First-principles data

formula, case, theory, minimum Hirshfeld charge on a single CH group [e], highest net charge on an individual CH group from Hirshfeld population analysis [e], Hirshfeld charge q(CH2) per group [e], minimum Hirshfeld spin population on a single CH group, highest integrated spin density on one CH moiety (Hirshfeld partitioning), net spin population on each CH2 unit in the Hirshfeld (stockholder) scheme
gaseous chd⁺, "doublet, cation of: 1,3-cyclohexadiene", ωB97X-D3(BJ), 0.13, 0.21, 0.16, 0.11, 0.31, 0.09